First-principles data

Crystal	Space group	System	Theory	Remark	Result
zincblende gallium monoarsenide	#216	interstitial W, charge +2, spin 1, about C3v symmetry, nucleus: As with 4 Ga at 2.50 to 2.53 Å and 1 W at 2.78 Å, 2.78 Å from the atom with the most spin, mean of 3 alike	HSE06	-	quadrupole coupling eQVzz/h of ⁷⁵As 29.7 MHz; field-gradient asymmetry η 0.87; net spin on the atom (in its Voronoi cell) 0.080 electrons; net s spin on the atom (in its PAW sphere) 0.001 electrons; net p spin on the atom (in its PAW sphere) 0.035 electrons; net d spin on the atom (in its PAW sphere) 0.001 electrons
α-gallium mononitride	-	pair made of As replacing N and As replacing N, charge +1, spin 1/2, about Cs symmetry, nucleus: As with 4 Ga at 2.28 to 2.34 Å, part of the defect and with the most spin, mean of 2 alike	HSE06	-	quadrupole coupling eQVzz/h of ⁷⁵As 145 MHz; field-gradient asymmetry η 0.27; net spin on the atom (in its Voronoi cell) 0.270 electrons; net s spin on the atom (in its PAW sphere) 0.009 electrons; net p spin on the atom (in its PAW sphere) 0.166 electrons; net d spin on the atom (in its PAW sphere) 0.004 electrons
diamond cubic elemental silicon	-	pair made of substitutional As and substitutional Se, charge 0, spin 1/2, about C3v symmetry, nucleus: As with 3 Si at 2.38 Å, part of the defect, 4.05 Å from the atom with the most spin	DD-PBE0 on HSE06 geometries	probably depends on the cell's size	quadrupole coupling eQVzz/h of ⁷⁵As -90.9 MHz; net spin on the atom (in its Voronoi cell) 0.007 electrons